DFT results

| Compound | Space group | Case | Functional | Remark | Result |
|---|---|---|---|---|---|
| P at the coincidence interface of Cu(111) with two sheets of graphene | - | substituting on the most compressed Cu site, one solute atom per 0.66 nm², matched at 12:13 surface cells, rotated by 16.1°, graphene strained by -1.5% and -1.5% | r²SCAN+rVV10 | not checked against measurements; an idealized interface, with no sites tried inside the graphene | energy change on moving the solute from a substitutional site in bulk Cu to the segregation site 0.09 eV |
| wurtzite AlN | P63mc | Sc on Al's site next to a vacancy of N, charge 0, spin 1/2, about Cs symmetry, nucleus: N with 4 Al at 1.89 to 1.92 Å, 3.58 Å from the atom with the most spin, mean of 2 alike | PBEsol on HSE06 geometries | - | a<sub>iso</sub>(¹⁴N) 5.37 MHz; dipolar hyperfine coupling T of ¹⁴N (A∥ = A<sub>iso</sub> + 2T) 0.61 MHz; quadrupolar coupling constant C<sub>Q</sub> for nitrogen-14 0.44 MHz; Voronoi atomic spin population ρ 0.014 electrons |
| near-interface N vacancy in Si<sub>3</sub>N<sub>4</sub>/Si(111) | - | 1.2 Å into the amorphous Si3N4 from interface 1, at a site bonded to 3 Si | HISS | one site in one model; the defect moves or rebonds away from this site; the same calculation in HSE06 missed its lab check | E(+1/-1) − E<sub>V</sub>, with E<sub>V</sub> of Si 1.13 eV |
| the reaction Ni(CH2CHCH2)(Cp)* → Ni(CH2CHCH)(Cp)* + H* on Ni/Si-terminated NiSi(111) precovered with 2.6 Si per nm² | - | 1.16 nm² cell | optB88-vdW//rev-vdW-DF2 | the same calculation in rev-vdW-DF2 missed its lab check on clean surfaces' barriers | reaction barrier measured from the adsorbed reactant 1.20 eV |